Computed values

Calculations on Ca2Pd6As3 [P31m] with LDA yield a density of states within about 0.4 eV of the Fermi energy of 0.369 states/eV per atom.

Calculations on Zn substituting for Ni in Ti4NiCu [P4/mmm] (1 in 4) with HSE06 (remark: doubtful: it includes the strain energy of another functional's geometry) yield an energy of substitution of 0.41 eV.

With r2SCAN, we obtain for a neutral Fr interstitial in FrMnO6At [P312] (27-atom cell, from the pure elements) (remark: not the ground state) an E_form of -2.21 eV.

With HISS, we obtain for the (110) surface of Rh3Cu7 [C2/m] (10.5 Å film) a work function of 4.65 eV.

Calculations on a monoclinic NiRuGeSi(100) slab [P21] (4.6 Å film) with PBEsol yield a density of states within about 0.2 eV of the Fermi energy of 0.693 states/eV per atom.

With PBEsol+SOC, we obtain for cubic intermetallic Sc2RuCo [Fm-3m] a density of states within about 0.2 eV of the Fermi energy of 0.654 states/eV per atom.

With r²SCAN+rVV10, we obtain for a tetragonal intermetallic CoSn4(100) slab [P4/nbm] (9.3 Å film) a density of states within about 0.2 eV of the Fermi energy of 0.640 states/eV per atom.

With HSE12s, we obtain for a (100)-oriented surface of tetragonal lanthanum tin oxide (La4Sn2O) [I4/mmm] (12.1 Å film) a density of states within about 0.2 eV of the Fermi energy of 0.972 states/eV per atom.